First-principles data

Q: What does r2SCAN meta-GGA give for C1 Hf1 Si1 Zr1 (R3m)?
A: The volume is 15.8 Å³/atom.

Task: estimate the PET-MAD-S 1.6 (machine-learned potential) result for Ga1 In3 Sb4 (I-42m) (+1% [110] uniaxial strain).
Answer: volume 33.5 Å³/atom

Q: What does HSE06 hybrid DFT give for La3Rh2InGa2 (Amm2)?
A: The volume is 24.2 Å³/atom.

Task: estimate the r²SCAN+SOC result for Hf1 Pd8 (I4/mmm).
Answer: volume 15.3 Å³/atom

Q: What does DFT (PBEsol) give for Au3 W1 (Pmmn)?
A: The volume is 16.5 Å³/atom.

Q: What does r2SCAN meta-GGA give for Co3 Si1 (Fm-3m)?
A: The volume is 10.6 Å³/atom.

Q: What does MACE-MPA-0 (machine-learned potential) give for Ag1 Cu2 P1 Te4 (I-42m)?
A: The volume is 27.7 Å³/atom.

Task: estimate the PET-MAD-S 1.6 (machine-learned potential) result for Ag1 Cu1 Ga3 Ni3 (Pmm2) (+0.75% biaxial strain parallel to (100)).
Answer: volume 13.1 Å³/atom

Q: What does DFT (PBEsol) give for Co1 H6 K2 Mg1 (P-3m1) (at 10 GPa)?
A: The volume is 10.4 Å³/atom.

Q: What does DFT (PBEsol) give for Al5 Ga3 Ru6 (Pm)?
A: The volume is 14.6 Å³/atom.

Q: What does MACE-MPA-0 (machine-learned potential) give for BaPbTa2O6 (P4/mmm) (-1% biaxial strain in the (001) plane)?
A: The volume is 13.8 Å³/atom.

Task: estimate the HSE06 hybrid DFT result for H6 Mg1 Pb1 Sr1 (P3m1).
Answer: volume 12.4 Å³/atom

Task: estimate the DFT (PBEsol) result for Al12 Co1 Ni1 (P-1) (+1.2% [001] uniaxial strain).
Answer: volume 15.2 Å³/atom

Q: What does DFT (PBEsol) give for Zr6In2N (P4/mmm) (+1% uniaxial strain along [110])?
A: The volume is 19.5 Å³/atom.

Task: estimate the PET-OMat-S (machine-learned potential) result for Nb1 O4 V1 (P-421m).
Answer: volume 11.6 Å³/atom

Q: What does DFT (PBEsol) give for ZrTiCo2 (Fm-3m)?
A: The volume is 14.1 Å³/atom.